First-principles data

compound & symmetry & theory & electron occupation of the 5p subshell per tellurium atom & mean energy of the filled tellurium 5p states measured from the Fermi level [eV] \\
\hline
Cu₃ScTe₄ & No. 215 & r²SCAN+rVV10 & 4.5 & -2.47 \\